* CuAl2S4, 2D sheet: DFT (PBEsol) (remark: doubtful) work function 6.7 eV
* 2H-SnS2, 2D sheet, 4-layer: DFT-LDA cleavage energy 0.2 J/m²
* InGaNAs [P3m1], (11-20) slab, 5.6 Å slab: DFT-LDA ionization energy 5.0 eV
* ordered Si0.5Sn0.5 [P6_3mc], (11-20) slab, H-passivated thin film, t = 6.3 Å: DFT (r2SCAN) distance between the film's outermost nuclei other than H 4.183 Å, shortest distance between two atoms other than H 2.586 Å